{"compound": "Cd2ZnSTe2", "space_group": "Imm2", "method": "r2SCAN meta-GGA", "remark": "without LO-TO splitting", "maximum zone-center phonon frequency (no LO-TO splitting) [cm-1]": 245}
{"compound": "Na2TaBiO6", "space_group": "R3", "method": "r2SCAN meta-GGA", "remark": "without LO-TO splitting", "maximum zone-center phonon frequency (no LO-TO splitting) [cm-1]": 827}
{"compound": "Hf3Au", "space_group": "Pm-3n", "method": "DFT (PBEsol)", "remark": "without LO-TO splitting", "maximum zone-center phonon frequency (no LO-TO splitting) [cm-1]": 212}
{"compound": "Pb2Sn2SSe3", "space_group": "Pmm2", "system": "+1.5% uniaxial strain along [010]", "method": "BEEF-vdW", "remark": "without LO-TO splitting", "maximum zone-center phonon frequency (no LO-TO splitting) [cm-1]": 188}
{"compound": "NbCu", "space_group": "P4/mmm", "method": "PET-MAD-S 1.6 (machine-learned potential)", "remark": "without LO-TO splitting", "maximum zone-center phonon frequency (no LO-TO splitting) [cm-1]": 234}
{"compound": "ZrWS3Te", "space_group": "P3m1", "method": "vdW-DF2", "remark": "without LO-TO splitting", "maximum zone-center phonon frequency (no LO-TO splitting) [cm-1]": 322}
{"compound": "Cs4BeAs2", "space_group": "R-3m", "system": "on the lattice of Cs4BeP2", "method": "r2SCAN+D3(BJ)-ATM", "remark": "without LO-TO splitting", "maximum zone-center phonon frequency (no LO-TO splitting) [cm-1]": 818}
{"compound": "CdPtSn2O6", "space_group": "Cmmm", "system": "-1.5% uniaxial strain along [001]", "method": "r2SCAN meta-GGA", "remark": "without LO-TO splitting", "maximum zone-center phonon frequency (no LO-TO splitting) [cm-1]": 730}
{"compound": "BaAgF6", "space_group": "R-3m", "method": "HSE06 hybrid DFT", "remark": "without LO-TO splitting", "maximum zone-center phonon frequency (no LO-TO splitting) [cm-1]": 517}
{"compound": "vanadium(V) fluoride", "space_group": "P4/n", "method": "HSE06+D3", "remark": "without LO-TO splitting", "maximum zone-center phonon frequency (no LO-TO splitting) [cm-1]": 828}
{"compound": "InGaBP3", "space_group": "Cm", "method": "r2SCAN meta-GGA", "remark": "without LO-TO splitting", "maximum zone-center phonon frequency (no LO-TO splitting) [cm-1]": 682}
{"compound": "LaAlSeS", "space_group": "Pm", "method": "DFT-LDA", "remark": "without LO-TO splitting", "maximum zone-center phonon frequency (no LO-TO splitting) [cm-1]": 324}
{"compound": "CdHgSeTe", "space_group": "Pm", "system": "-1.6% uniaxial strain along [001]", "method": "N12", "remark": "without LO-TO splitting", "maximum zone-center phonon frequency (no LO-TO splitting) [cm-1]": 169}
{"compound": "Ba2Sb2O5", "space_group": "P21/c", "method": "MACE-MPA-0+D3(BJ) (machine-learned potential)", "remark": "without LO-TO splitting", "maximum zone-center phonon frequency (no LO-TO splitting) [cm-1]": 623}
{"compound": "RhSn2", "space_group": "Fm-3m", "system": "+1% biaxial strain in the (001) plane", "method": "rev-vdW-DF2", "remark": "without LO-TO splitting", "maximum zone-center phonon frequency (no LO-TO splitting) [cm-1]": 139}
{"compound": "Nb3Au2", "space_group": "I4/mmm", "system": "+1.2% biaxial strain in the (001) plane", "method": "DFT (PBEsol)", "remark": "without LO-TO splitting", "maximum zone-center phonon frequency (no LO-TO splitting) [cm-1]": 246}